First-principles data

GGA-PBE predicts that ZB gallium(III) arsenide (+3% biaxial strain in the (001) plane) has a strain energy per atom of 12.66 meV atom⁻¹ and a direction-averaged in-plane stress σip (positive for tension) of 2.772 GPa.